DFT-PBE gives LuAuGe (space group P63mc) (+1.5% uniaxial strain along [11-20]) a strain energy per atom of 1.268 meV atom⁻¹ and a uniaxial stress (tension positive) of 1.408 GPa.